Calculated properties

Compound & Case & Method & Result \\
\hline
gaseous PMe2(vinyl) & - & PBE0-D3(BJ) & shortest P-C distance (centre to ligand) 1.808 Å; longest P-C distance (centre to ligand) 1.842 Å; intrinsic atomic orbital charge on the central P 0.59 e; Bader charge on the central P 1.61 e \\
gaseous PMe2Ph⁺ & doublet, cation of: dimethyl(phenyl)phosphine & ωB97X-D3(BJ) & shortest P-C distance (center to ligand) 1.750 Å; longest P-C distance (center to ligand) 1.795 Å; smallest C-P-C angle 112 degrees; largest C-P-C angle 114 degrees \\